YRhTeO6 (P-31c), at 300 K by r2SCAN meta-GGA -> grain-interior phonon thermal conductivity parallel to a at 100 nm grain size 9.1 W m-1 K-1, phonon thermal conductivity in the b direction inside one 100 nm grain 9.1 W m-1 K-1, intragranular κ_lat along the c axis (grain size 100 nm) 5.8 W m-1 K-1